First-principles data

1. PrP3O9 (C2221, no. 20): r2SCAN meta-GGA powder d 0.34 pm/V, largest d with pump and harmonic polarised alike 0.46 pm/V, Miller ratio 0.076 pm/V